Calculated properties

TaSi2 (#139) by PBE => lowest optical phonon at the zone centre (negative if imaginary) 259.9 cm⁻¹
YHfCoNi (#26) by PBE => density of states within about 0.2 eV of the Fermi level 0.777 states/eV per atom
GaTe (P63/mmc), on the lattice of GaSe by optB86b-vdW => density of states within about 0.2 eV of the Fermi level 0.049 states/eV per atom
PbHgSSe (#25), P = 6 GPa by PBEsol => density of states within about 0.2 eV of the Fermi level 0.216 states/eV per atom, mean Fermi velocity 8.091 10⁵ m/s
ordered Bi2Se0.5S0.5 (#164) by LDA (remark: doubtful: it includes the strain energy of another functional's geometry) => formation energy -0.17 eV per atom
ordered PbMnP0.5As0.5 (#25) by PBEsol => formation energy -0.07 eV per atom
WCr2B3 (#38) by PBE => density of states within about 0.4 eV of the Fermi level 0.627 states/eV per atom
Gd2Au2GaP (#187) by PBEsol => volume 20.5 Å³ per atom